DFT results

* NbS (P-6m2), (0001) surface: r2SCAN meta-GGA surface energy 1.07 J/m²
* ScIn(BO$_{3}$)$_{2}$(01-12) slab (R-3): r2SCAN meta-GGA surface energy 1.08 J/m²
* Rh$_{16}$W$_{7}$O$_{44}$(ClO$_{4}$) (Fmmm), (100) surface: r2SCAN meta-GGA surface energy 1.16 J/m²
* CrCoGe (P6$_{3}$/mmc): r2SCAN meta-GGA bulk modulus 164 GPa
* Ba3Bi4O12 (Im-3m): HSE06 hybrid DFT computed band gap 0.00 eV
* NaGaTe2 (I4/mcm): the study of doping limits (r2SCAN, against HSE06's band edges) n-type doping limit below the conduction-band bottom 0.079 eV, p-type doping limit above the valence-band top -0.13 eV
* Ag2BeSiS4 (Pc): r2SCAN meta-GGA density 4.11 g/cm³, energy above competing phases 6 meV/atom, cohesive energy 3.91 eV/atom
* ZrRhSi(101) slab (Pnma): r2SCAN meta-GGA surface energy 2.10 J/m²
* Mo2Ga2C (P63/mmc): GGA-PBEsol formation energy -0.20 eV per atom
* Pd$_{6}$CuZn$_{2}$(001) slab (P4$_{2}$/mnm): r2SCAN meta-GGA surface energy 1.64 J/m²
* YInTe3 (Ama2): r2SCAN+rVV10 density 5.14 g/cm³, energy above competing phases 39 meV/atom, cohesive energy 3.89 eV/atom
* MgTiRh (P4/nmm): r2SCAN+rVV10 density 6.03 g/cm³, energy above competing phases 3 meV/atom, cohesive energy 4.77 eV/atom, states at Fermi level 0.50 per eV per atom
* ZrGa$_{8}$C$_{7}$(10-14) slab (R-3m): r2SCAN meta-GGA adsorption energy of whole H2 in r2SCAN -0.10 eV
* HfTa$_{2}$N(111) slab (P4/nmm): GGA-PBEsol surface energy 2.49 J/m²
* Ba$_{5}$Al$_{2}$Si$_{2}$ (Immm), no spin: r2SCAN meta-GGA computed band gap 0.00 eV
* ZnGeAsP (I2$_{1}$2$_{1}$2$_{1}$): G0W0@r2SCAN (with r2SCAN's spin-orbit coupling added) computed least direct gap by G0W0 with spin-orbit coupling 1.63 eV, computed excess of the least direct gap over the band gap by G0W0 with spin-orbit coupling 0.00 eV
* Ba$_{3}$SiO$_{5}$ (I4/mcm): HSE06 hybrid DFT computed least direct gap 5.04 eV
* CsZnTl$_{4}$(010) slab (Immm): RPBE surface energy 0.07 J/m²
* Ir$_{2}$Si(011) slab (Pnma): GGA-PBEsol surface energy 2.49 J/m²
* Hf5Al3 (P63/mcm): r2SCAN, from the Fermi surface mean plasma frequency 2.42 eV
* Sr$_{2}$OsH$_{6}$ (Fm-3m): r2SCAN meta-GGA shear modulus 34 GPa, Young's modulus 85 GPa
* SrAu5 (P6/mmm), (21-31) surface: r2SCAN meta-GGA surface energy 0.86 J/m²
* Zr5Ge3 (P63/mcm): r2SCAN, with faces that a learned potential relaxed and DFT didn't formation energy of a 5 nm particle, from slabs that a learned potential relaxed and DFT didn't -0.550 eV per atom
* Sr$_{7}$Mg$_{16}$CdP$_{16}$ (P-3m1): GGA-PBEsol volume 22.4 Å³ per atom